First-principles data

compound, system, theory, remark, result
gas-phase protolysis Co(acac)2 + H2O2 → Co(acac)(OOH) + Hacac, "Hacac: acetylacetone (enol), acac: acetylacetonate", ωB97X-D3(BJ), -, Co-O distance (reacting bond in the first reactant) 1.95 Å; Co-O Mayer bond order (reacting bond in the first reactant) 0.97; Hirshfeld charge on the Co in the first reactant 0.43 e; H-O distance (reacting bond in the second reactant) 0.97 Å; H-O Mayer bond order (reacting bond in the second reactant) 0.98
"dangling bond on a silicon atom with two nitrogen and one oxygen nearest neighbors, in the vicinity of the Si4O5N2/Si(001) interface", "1.9 Å into the amorphous Si4O5N2 from interface 1, total charge 0, reaction: Si-Cl + H2O → Si-OH + HCl", r²SCAN, "one path at one site in one model; more than one step, with one saddle converged; only H's modes are counted, with one too many at the saddle; not checked against measurements", zero-point correction to the forward barrier (with hydrogen) 0.016 eV; zero-point correction to the forward barrier (with deuterium) 0.011 eV; zero-point correction to the reverse barrier (with hydrogen) 0.113 eV; zero-point correction to the reverse barrier (with deuterium) 0.080 eV; zero-point correction to the reaction energy (with hydrogen) -0.097 eV; zero-point correction to the reaction energy (with deuterium) -0.069 eV